CoAl (Pm-3m), in uniaxial strain normal to (100), lateral lattice held by r2SCAN meta-GGA (remark: run without spin, though a magnetic state lies lower at the highest stress; past the first instability in r2SCAN) → d(Co–Co) (most elongated Co–Co bond, tensile strain ε = 48%) 4.173 Å, d(Co–Co) (most elongated Co–Co bond, tensile strain ε = 51%) 4.258 Å, d(Co–Co) (most elongated Co–Co bond, tensile strain ε = 54%) 4.342 Å, d(Co–Co) (most elongated Co–Co bond, tensile strain ε = 57%) 4.427 Å, d(Co–Co) (most elongated Co–Co bond, tensile strain ε = 60%) 4.512 Å, d(Co–Co) (most elongated Co–Co bond, tensile strain ε = 63%) 4.596 Å